Formula, Space group, Functional, Remark, Result
Rb₃Na₂Y₅O₁₀, P1̄, r²SCAN, -, theoretical density 4.67 g/cm^3; cohesive energy Ec 5.62 eV per atom
silver tantalate (AgTaO₃), R3̄c, r2SCANh, -, magnetic moment per atom 0.00 μB/atom
CaCuSnF, P4/nmm, r²SCAN, -, ΔEf -1.70 eV per atom
sodium orthothioborate (Na₃BS₃), Cc, GGA-PBE, -, magnetic moment per atom 0.00 μB/atom
selenium monosulfide (SeS), C2, r2SCAN+rVV10, the crystal is unstable, energy liberated on incorporation of O₂ 3.25 eV per molecule
MnV₂O₅, P1, r2SCAN+U, -, volume per atom 10.4 A^3/atom
Ce3Y4O12, R3, r²SCAN, -, volume per atom 14.4 A^3/atom
Ti₃Nb₂C, I4/mmm, r²SCAN, -, theoretical density 6.16 g/cm^3; energy relative to competing phases 98 meV atom⁻¹; cohesive energy Ec 6.03 eV per atom; electronic density of states at the Fermi level N(EF) 0.94 per eV per atom
Li₂InGaS₄, Pc, HSE, -, computed Eg (direct) 3.73 eV
lutetium oxyfluoride (LuOF), P2₁/c, r2SCAN+D4, -, magnetic moment per atom 0.00 μB/atom
CaFe₂P₂, I4/mmm, r²SCAN, -, B0 61 GPa
GdAg₂In, Fm3̄m, r²SCAN, -, magnetic moment per atom 0.00 μB/atom
LiAg₃ZnAl, I4/mmm, r²SCAN, -, theoretical density 7.54 g/cm^3; energy relative to competing phases 0 meV atom⁻¹; cohesive energy Ec 2.70 eV per atom; electronic density of states at the Fermi level N(EF) 0.25 per eV per atom
SBr2, R-3, r2SCAN+D4, -, theoretical density 3.44 g/cm^3; energy relative to competing phases 92 meV atom⁻¹
Th₂CoGe₃, Cmmm, "the learned potential PET-OMATPES, at its own relaxed structure and not DFT's", -, equilibrium volume predicted by a machine-learned interatomic potential 21.76 A^3/atom; ML-potential energy of formation for structures optimised with the same potential -0.622 eV per atom; machine-learned force field energy above the hull of competing phases at MLFF-optimised geometries 131 meV atom⁻¹
RbCuGe2S5, P2221, r2SCAN+rVV10, -, ΔEf -0.62 eV per atom